harmonic transition-state theory on r2SCAN+rVV10//rev-vdW-DF2 predicts that *Rh(PF3) → *Rh + *PF3 on Rh(100) (remark: the same calculation in rev-vdW-DF2 missed its lab check on barriers; a ligand is bound by another atom than usual; the saddle is mainly another motion than the bond's breaking) has a log10(kf/s⁻¹) at 200 °C of 11.9, a log10(kf/s⁻¹) at 300 °C of 12.0 and a log10(kf/s⁻¹) at 400 °C of 12.0.

harmonic transition-state theory on r2SCAN+rVV10//rev-vdW-DF2 predicts that the reaction Ir(EtCp)(chd)* → Ir(chd)* + (EtCp)* on Ir(111) precovered with 7.4 O per nm² (1.61 nm² cell, chd: 1,3-cyclohexadiene) (remark: the same calculation in rev-vdW-DF2 missed its lab check on clean surfaces' barriers; includes a transfer of charge that depends on the cell, and is probably overstated; an adsorbed state may be short-lived; only an estimate, as no saddle converged; may be too fast, as any rise to the separated fragments isn't counted) has a log10(kf/s⁻¹) at 200 °C of 5.5, a log10(kf/s⁻¹) at 300 °C of 6.5 and a log10(kf/s⁻¹) at 400 °C of 7.2.

harmonic transition-state theory on RPBE//rev-vdW-DF2 gives the reaction Al(CH3CH(CH2)CH3)(acac)* → Al(acac)* + CH3CH(CH2)CH3* on Al/Cu-terminated θ-CuAl2(101) (acac: acetylacetonate) a log10(kf/s⁻¹) at 200 °C of 1.3, a log10(kf/s⁻¹) at 300 °C of 3.3, a log10(kf/s⁻¹) at 400 °C of 4.7 and a log₁₀(k_−1/s⁻¹), reverse step, per site with θ = 1 for each reacting adsorbate, T = 300 °C of 6.8.

harmonic transition-state theory on r2SCAN+rVV10//rev-vdW-DF2 predicts that PtO–acac bond cleavage in PtO(acac)*, leaving PtO* and acac*, on Pt(111) (acac: acetylacetonate) (remark: the same calculation in rev-vdW-DF2 missed its lab check on barriers; may include the slab's own magnetism) has a log10(kf/s⁻¹) at 200 °C of 0.7, a log10(kf/s⁻¹) at 300 °C of 3.0, a log10(kf/s⁻¹) at 400 °C of 4.7 and a log₁₀(k_−1/s⁻¹), reverse step, per site with θ = 1 for each reacting adsorbate, T = 300 °C of 7.6.